Computed values

As measured, CdS (P63mc) has a longitudinal speed of sound of 4.25 km/s (single crystal, low temperature, resonant Brillouin scattering). As measured, CdS (wurtzite, P63mc) has a transverse speed of sound of 1.84 km/s and a Debye temperature of 219 K (0 K). When cubic CdS in F-43m is calculated with rVV10, the longitudinal elastic wave velocity is 4.06 km s⁻¹, the shear wave velocity is 1.82 km s⁻¹ and the ΘD is 203 K.